Ca1 La2 Si2 (space group P4/mbm, tetragonal), Ge_Si defect, 1 in every 12 substituted / DFT (PBEsol) / density of states N(E) averaged over approximately EF ± 0.4 eV 0.610 states/eV per atom
O1 Zr3 (space group P6322, hexagonal), Re_Zr defect, 1 in every 18 substituted / DFT-LDA (remark: doubtful: it includes the strain energy of another functional's geometry) / energy of substitution 2.04 eV
Ni1 Pt9 Sc2 (space group P4/mmm, tetragonal) / DFT (PBEsol) / density of states N(E) averaged over approximately EF ± 0.4 eV 0.990 states/eV per atom
C1 In1 Yb3 (space group Pm-3m, cubic) / optPBE-vdW / density of states N(E) averaged over approximately EF ± 0.4 eV 1.300 states/eV per atom
Cu1 Mn1 Se3 Sr1 (space group P21/m, monoclinic), (010) facet, t_film = 3.9 Å / HISS / maximum local spin moment 4.227 μB
Ga2 Se3 Te1 Zn1 (space group C2, monoclinic) / hybrid DFT (HSE06) / calculated band-gap energy 1.87 eV
Fe1 S2 Tl1 (space group C2/m, monoclinic), neutral Tl_i defect, supercell size: 32 atoms / PBEsol+DMFT / largest local d moment surviving at long times in the paramagnet 1.857 μB / maximum short-time (τ = 0) d-shell moment 2.452 μB
Cl2 I1 Rb1 Sn1 (space group P21/m, monoclinic), (001) facet, t_film = 8.2 Å / HSE12 / CBM depth below vacuum 2.66 eV
As2 Ba1 Ni1 V1 (space group I-4m2, tetragonal), (100) facet, t_film = 4.0 Å / DFT (r2SCAN) / maximum local spin moment 1.445 μB
Co2 N1 (space group Pbcn, orthorhombic), neutral v_Co defect, 24-atom supercell, N-rich conditions / DFT (r2SCAN) (remark: doubtful: it includes the strain energy of another functional's geometry) / E_f 0.11 eV
BeGeSb2 (space group I-42d), (110) surface, 10.3 Å film / DFT-LDA / work function Φ 4.86 eV
Se10 Sn3 Zr2 (space group C2/m, monoclinic), two-dimensional structure, 1 ML / HSE06+D3 / VBM depth below vacuum 6.45 eV
La2Pt2Sn (space group P2/m) / vdW-DF-cx / density of states N(E) averaged over approximately EF ± 0.4 eV 0.605 states/eV per atom
C3 Hf2 Nb4 (space group C2/m, monoclinic) / DFT (PBEsol) / B0 202 GPa
F1 Li2 O2 Rh1 (space group P-3m1, trigonal), neutral v_F defect, supercell size: 54 atoms / hybrid DFT (HSE06) / calculated largest gap near EF 3.016 eV / calculated energy gap between occupied and unoccupied states 0.040 eV / total spin moment per cell 1 μB / maximum local spin moment 0.103 μB
Cu1 Pd2 Sc3 (space group P4/mmm, tetragonal), (110) facet, t_film = 4.6 Å / SevenNet-l3i5 (machine-learned potential) / surface formation energy 0.81 J/m2